Computed values

Q: What does r²SCAN+D3(BJ) give for Cd4Zn2STe5 (P3m1) (remark: doubtful: it includes the strain energy of another functional's geometry)?
A: The formation energy is -0.51 eV/atom.

Task: estimate the DFT-r2SCAN result for CsTl2NbSe4 (No. 121).
Answer: formation energy -0.93 eV/atom

Q: What does DFT-PBEsol give for Cu4Si (No. 87)?
A: The formation energy is -0.09 eV/atom.

Task: estimate the RPA@r²SCAN result for TiRhP (No. 216).
Answer: formation energy -0.95 eV/atom

Task: estimate the revTPSS result for Y3BiO4Se2 (Amm2) (remark: doubtful: it includes the strain energy of another functional's geometry).
Answer: formation energy -2.65 eV/atom

Q: What does r²SCAN+rVV10 give for CuInZrSe3 (No. 11)?
A: The formation energy is -0.95 eV/atom.

Task: estimate the DFT-PBEsol result for BaRh3Sn2 (P6/mmm).
Answer: formation energy -0.56 eV/atom

Task: estimate the DFT-PBEsol result for Sr2AuIn3 (No. 8).
Answer: formation energy -0.57 eV/atom

Task: estimate the DFT-PBEsol result for Lu2AlInO6 (P21/c).
Answer: formation energy -2.95 eV/atom

Task: estimate the optB88-vdW result for Cs2CaH2F2 (No. 139).
Answer: formation energy -2.16 eV/atom

Task: estimate the PET-OMAD-S (machine-learned potential) result for LaAgInGa2 (Imm2).
Answer: formation energy -0.45 eV/atom

Task: estimate the MACE-MPA-0 (machine-learned potential) result for Rb3ClI2 (No. 164).
Answer: formation energy -1.76 eV/atom